DFT results

Crystal & Space group & Case & Method & Remark & Surface energy [J/m²] \\
\hline
Pt$_{8}$W (001) & I4/mmm, No. 139 & thickness t = 7.8 Å & optPBE-vdW & doubtful: it includes the strain energy of another functional's geometry & 2.18 \\